Calculated properties

Q: What does LAK on r2SCAN geometries give for an O atom (bonded to 3 Ga and 1 Zn at 1.88 to 2.28 Å) in amorphous GaZnO_x (Ga/Zn = 5/1) (defect-free, quenched sample 5) (remark: such values missed their lab check; a learned potential made the glass; the sign means little, as η is near 1)?
A: The quadrupole coupling C_Q of ¹⁷O is 3.02 MHz.